First-principles data

| Crystal | Symmetry | Case | Functional | Remark | Result | experiment |
|---|---|---|---|---|---|---|
| (10-10) stage-1 LiC6 surface | - | thickness t = 7.5 Å | DFT-PBEsol | - | vacuum work function 5.57 eV | - |
| (110) cubic Ru2FePb surface | Fm-3m | thickness t = 11.0 Å | PET-OMat-S (machine-learned potential) | - | surface energy per unit area 1.40 J/m² | - |
| (010) monoclinic In2GaSb2As surface | Cm | thickness t = 6.7 Å | DFT-PBE | - | mean nearest-neighbour distance 2.629 Å; geometric slab thickness excluding atomic radii 5.155 Å; minimum distance between any two atoms 2.450 Å | - |
| (001) γ-Fe surface | - | thickness t = 3.5 Å | DFT-PBE | not the ground state | surface energy per unit area 2.17 J/m² | Fe (γ, Fm-3m): mean surface energy = 2.15 J/m² (high temperature, near melting point) |
| tetragonal Si2CO2 | I-4m2 | sheet, 3-layer stack | r²SCAN+rVV10 | - | ionization energy 7.43 eV | - |
| MoP | P63/mmc | neutral P-on-Mo antisite (site 2 of 2), 32-atom cell, Mo-rich | DFT-PBEsol | - | defect formation enthalpy ΔHf 4.99 eV | - |
| (10-10) trigonal AuCuSn2 surface | P-3m1 | thickness t = 11.0 Å | PET-OMat-S (machine-learned potential) | - | surface energy per unit area 0.61 J/m² | - |
| Sn3GeSi2N8 | C2 | In substituting for Si, 1 in 4 | DFT-PBE | doubtful | net spin magnetization integrated over the cell 0.003 Bohr magnetons; largest atomic spin magnetic moment 0.000 Bohr magnetons | - |
| HfGeO4 | Cmmm | neutral Ge-on-Hf antisite, under -0.8% of biaxial strain in the (010) plane (on the ordered crystal's own axes), 24-atom cell, from the pure elements | RPBE | doubtful: it includes the strain energy of another functional's geometry | defect formation enthalpy ΔHf 5.58 eV | - |
| monoclinic Pt2Ni2SiGe3 | Pm | neutral vacancy on the Pt sublattice (next to 4 Ge, 4 Ni and 2 Si), 32-atom cell, chemical potentials of the pure elements | DFT-PBEsol | - | defect formation enthalpy ΔHf 1.66 eV | - |
| hexagonal InGaSe2 | P-6m2 | - | HSE06@PBE | - | calculated widest band gap in the vicinity of the Fermi level 1.062 eV; calculated E_gap (HOMO-LUMO) 1.062 eV | - |
| monoclinic InGa7Al2As10 | Pm | - | DFT-PBE | - | ΔH_mix relative to In4AlAs5 (Cm) and Ga4AlAs5 (Cm) 7.258 meV per atom | - |
| rhombohedral ScAlO3 | R3c | neutral vacancy on the O sublattice, 40-atom cell, chemical potentials of the pure elements | DFT-PBEsol | - | defect formation enthalpy ΔHf 6.61 eV | - |
| trigonal ZnSiN2 | P3m1 | - | DFT-PBEsol | - | electron effective mass 0.23 m_0 | - |
| (11-20) trigonal SiGe surface | P3m1 | H-terminated 7.8 Å slab | HSE06@PBE | - | electron affinity χ 3.13 eV | - |
| trigonal MgCdSSe | P3m1 | Cd-site In, site fraction 1/9 | PBE+D3 | doubtful: it includes the strain energy of another functional's geometry | substitution energy E_sub 0.79 eV | - |